Simulation summary

RbLaSe2 in R-3m, No. 166, (11-20) surface plane, 8.8 Å thin film by optB88-vdW (remark: doubtful: it includes the strain energy of another functional's geometry) → surface energy 0.68 J m⁻²
In3Al2As4Sb in Imm2, No. 44, (010) surface plane, 4.3 Å thin film by r²SCAN+D3(BJ) → surface energy 0.64 J m⁻²
In4AlPSb4 in Imm2, No. 44, (100) surface plane, 8.9 Å thin film by PET-OMAD-S (machine-learned potential) → surface energy 0.43 J m⁻²
dimagnesium carbide in Fm-3m, No. 225, (111) surface plane, 9.4 Å thin film by WC (remark: doubtful: it includes the strain energy of another functional's geometry) → surface energy 0.95 J m⁻²
WPd4Au in Pmmm, No. 47, (110) surface plane, 9.1 Å thin film by SevenNet-0 (machine-learned potential) → surface energy 1.43 J m⁻²
Hf3CuC in Cmcm, No. 63, (110) surface plane, 9.5 Å thin film by HSE12 (remark: doubtful: it includes the strain energy of another functional's geometry) → surface energy 2.48 J m⁻²
Cd2HgTe3 in Pmn2_1, No. 31, (100) surface plane, 6.9 Å thin film by PBEsol → surface energy 0.25 J m⁻²
KTlI2 in R-3m, No. 166, (11-20) surface plane, 9.8 Å thin film by r²SCAN → surface energy 0.17 J m⁻²
α-cristobalite germania, (101) surface plane, 8.2 Å thin film by SCAN+rVV10 (remark: doubtful: it includes the strain energy of another functional's geometry) → surface energy 0.62 J m⁻²
Sc2NS in P6_3/mmc, No. 194, (11-20) surface plane, 6.6 Å thin film by PET-MAD-S 1.6 (machine-learned potential) → surface energy 1.75 J m⁻²
Ba2CaMoO6 in C2/m, No. 12, (010) surface plane, 11.7 Å thin film by r²SCAN → surface energy 1.01 J m⁻²
IrCo2Ga in F-43m, No. 216, (110) surface plane, 4.1 Å thin film by MACE-MPA-0 (machine-learned potential) → surface energy 1.63 J m⁻²
Ti2MoSb in P4/mmm, No. 123, (110) surface plane, 9.6 Å thin film by PET-OMat-S (machine-learned potential) → surface energy 1.19 J m⁻²
Pd2Ga2Al in P-3m1, No. 164, (10-10) surface plane, 11.0 Å thin film by r²SCAN → surface energy 1.57 J m⁻²
HfTi2V2N5 in I4/mmm, No. 139, (110) surface plane, 6.3 Å thin film by r²SCAN → surface energy 1.38 J m⁻²
PbMn2Cl6 in P-31m, (11-20) surface, 12.9 Å film by PET-OMat-S (machine-learned potential) → surface energy 0.15 J m⁻²
CaVB4 in P6/mmm, (11-20) surface, 9.1 Å film by r²SCAN → surface energy 2.05 J m⁻²
Cu2GeS2Se in Imm2, No. 44, (010) surface plane, 11.2 Å thin film by PBEsol → surface energy 0.43 J m⁻²
Zn3S2Se in P3m1, No. 156, (11-20) surface plane, 5.8 Å thin film by PBEsol → surface energy 0.50 J m⁻²
CoNiAs in P-62m, No. 189, (10-10) surface plane, 20.8 Å thin film by SG4 (remark: doubtful: it includes the strain energy of another functional's geometry) → surface energy 1.75 J m⁻²
V7Sn in I4/mmm, No. 139, (100) surface plane, 8.5 Å thin film by r²SCAN+SOC (remark: doubtful: it includes the strain energy of another functional's geometry) → surface energy 2.40 J m⁻²
NbNi2 in Cmcm, No. 63, (110) surface plane, 7.7 Å thin film by LDA (remark: doubtful: it includes the strain energy of another functional's geometry) → surface energy 2.82 J m⁻²
BeCdHgS3 in P3m1, (11-20) surface, 3.9 Å film by HSE06 → surface energy 0.10 J m⁻²
TaSi2C3 in I-4m2, No. 119, (100) surface plane, 6.3 Å thin film by r²SCAN → surface energy 1.89 J m⁻²